DFT results

Within PET-MAD-S 1.6 (machine-learned potential), Sc4AlInN6 (space group C2/m) is found to have a volume per atom of 11.1 Å3/atom.

SnS₂ (space group Fd3̄m) (+2.25% biaxial strain in the (001) plane) was studied in PBE, where its volume per atom equals 25.0 Å3/atom.

Within PET-MAD-S 1.6 (machine-learned potential), CdHgZnS3 (space group P3m1) is found to have a VRH shear modulus G of 18.19 GPa, an E_VRH of 49.60 GPa, a second-order elastic constant C11 of 85.43 GPa, a second-order elastic constant C12 of 46.78 GPa, a second-order elastic constant C13 of 43.63 GPa and a second-order elastic constant C33 of 109.1 GPa.

α-Ti (+1.5% uniaxial strain along [1-100], other dimensions held) was studied in PBE, where its near-Fermi-level density of states (DOS, window half-width ≈ 0.2 eV) equals 1.109 states/eV per atom, its E_strain equals 2.077 meV per atom and its uniaxial tensile stress (negative in compression) equals 2.478 GPa.